Q: What does PET-OMat-S (machine-learned potential) give for RuCo5Ni intermetallic [Cm, #8] (uniaxial strain ∥ [010]: +2.4%, transverse dimensions constant)?
A: The energy relative to the unstrained cell is 6.380 meV/atom and the uniaxial stress, positive in tension is 7.280 GPa.

Task: estimate the PW91 result for SiSn [Imm2] (+2.4% biaxial strain in the (001) plane).
Answer: energy relative to the unstrained cell 9.312 meV/atom and mean in-plane stress, positive in tension 2.092 GPa

Task: estimate the DFT (PBE) result for RhPtPb4 intermetallic [Cmme, #67] (+1% uniaxial strain parallel to [100]).
Answer: energy relative to the unstrained cell 0.540 meV/atom and uniaxial stress, positive in tension 0.766 GPa

Task: estimate the PET-MAD-S 1.6 (machine-learned potential) result for Ga2NP [P3m1, #156] (+2.4% uniaxial strain parallel to [0001]).
Answer: energy relative to the unstrained cell 6.419 meV/atom and uniaxial stress, positive in tension 5.360 GPa

Task: estimate the RPBE result for calcium sulfate [F-43m, #216] (uniaxial strain ∥ [111]: +2%, transverse dimensions constant).
Answer: energy relative to the unstrained cell 1.782 meV/atom and uniaxial stress, positive in tension 1.064 GPa

Q: What does PET-OMAD-S (machine-learned potential) give for the gallium aluminum nitride Ga2AlN3 [P3m1, #156] ((10-10) in-plane biaxial strain of +1.2%)?
A: The energy relative to the unstrained cell is 3.639 meV/atom and the mean in-plane stress, positive in tension is 4.340 GPa.

Q: What does SevenNet-0 (machine-learned potential) give for the barium hafnium iron silicide BaHfFe2Si2 [P4mm, #99] ((100) in-plane biaxial strain of -1.6%)?
A: The energy relative to the unstrained cell is 3.611 meV/atom and the mean in-plane stress, positive in tension is -1.841 GPa.

Q: What does PET-MAD-S 1.6 (machine-learned potential) give for the aluminum zirconium carbide Al4Zr2C5 [R-3m, #166] ((0001) in-plane biaxial strain of +0.75%)?
A: The energy relative to the unstrained cell is 1.877 meV/atom and the mean in-plane stress, positive in tension is 3.281 GPa.

Task: estimate the DFT (PBEsol) result for CuYOS [Pmm2, #25] ((001) in-plane biaxial strain of +1.6%).
Answer: energy relative to the unstrained cell 4.703 meV/atom

Task: estimate the optB88-vdW result for GeSi2O6 [C222] (+2% uniaxial strain along [100]).
Answer: energy relative to the unstrained cell 1.990 meV/atom and uniaxial stress, positive in tension 2.201 GPa

Q: What does PET-OMAD-S (machine-learned potential) give for a nanosheet of SnGeBi4Te8 (εyy = +2%, other strain components zero, y in-plane and ⊥ shortest lattice vector)?
A: The energy relative to the unstrained cell is 1.555 meV/atom and the uniaxial stress, positive in tension is 1.054 N/m.

Task: estimate the DFT (PBEsol) result for the gallium aluminum nitride GaAlN2 [Pm, #6] ((100) in-plane biaxial strain of +0.75%).
Answer: energy relative to the unstrained cell 1.698 meV/atom and mean in-plane stress, positive in tension 4.165 GPa

Q: What does PET-OMAD-S+D3(BJ) (machine-learned potential) give for In2Ga4P5As [Cm] (-3.6% uniaxial strain along [100])?
A: The energy relative to the unstrained cell is 8.844 meV/atom and the uniaxial stress, positive in tension is -3.556 GPa.

Q: What does PBE+D3 give for K2Sb2Al2O7 [P-3m1, #164] (strained +1.2% in shear between [1-100] and [0001])?
A: The energy relative to the unstrained cell is 0.080 meV/atom and the shear stress is 0.122 GPa.

Task: estimate the PET-OMat-S (machine-learned potential) result for Zn7HgSeTe7 [Pm, #6] (uniaxial strain ∥ [001]: +2%, transverse dimensions constant).
Answer: energy relative to the unstrained cell 3.020 meV/atom and uniaxial stress, positive in tension 1.605 GPa

Q: What does MACE-MPA-0+D3(BJ) (machine-learned potential) give for WS2 [P63/mmc] (+2.4% uniaxial strain along [11-20], other dimensions held)?
A: The energy relative to the unstrained cell is 8.041 meV/atom and the uniaxial stress, positive in tension is 5.765 GPa.

Task: estimate the DFT (PBE) result for karrooite (magnesium dititanate) (+1.5% equibiaxial strain in (001), other strain components zero).
Answer: energy relative to the unstrained cell 6.215 meV/atom and mean in-plane stress, positive in tension 5.907 GPa

Q: What does SevenNet-0 (machine-learned potential) give for the lithium niobium bismuth oxide Li2NbBiO6 [R3, #146] ((0001) in-plane biaxial strain of -2%)?
A: The energy relative to the unstrained cell is 6.340 meV/atom and the mean in-plane stress, positive in tension is -4.109 GPa.

Q: What does rev-vdW-DF2 give for lead(II) oxide [Pmn21, #31] ((010) in-plane biaxial strain of +1.6%)?
A: The energy relative to the unstrained cell is 1.736 meV/atom and the mean in-plane stress, positive in tension is 1.096 GPa.

Task: estimate the DFT (PBE) result for Sn3Bi2 intermetallic [Pn-3m, #224] (+4.5% uniaxial strain parallel to [111]).
Answer: energy relative to the unstrained cell 1.074 meV/atom and uniaxial stress, positive in tension 0.174 GPa

Task: estimate the r2SCAN meta-GGA result for the barium titanium tin oxide Ba2TiSnO6 [P4/mmm, #123] ((110) in-plane biaxial strain of -2%).
Answer: energy relative to the unstrained cell 12.48 meV/atom and mean in-plane stress, positive in tension -7.389 GPa

Q: What does DFT (PBEsol) give for dicopper tin trisulfide [Cc, #9] (-1.2% uniaxial strain parallel to [010])?
A: The energy relative to the unstrained cell is 0.768 meV/atom and the uniaxial stress, positive in tension is -0.966 GPa.

Task: estimate the PET-OMat-S (machine-learned potential) result for spinel MgRh2O4 [Fd-3m] (-3% uniaxial strain along [001]).
Answer: energy relative to the unstrained cell 3.738 meV/atom and uniaxial stress, positive in tension -3.198 GPa

Q: What does PET-OMat-S (machine-learned potential) give for a nanosheet of Ga2SeS (biaxial strain ε∥ = +2%)?
A: The energy relative to the unstrained cell is 6.539 meV/atom and the mean in-plane stress, positive in tension is 1.660 N/m.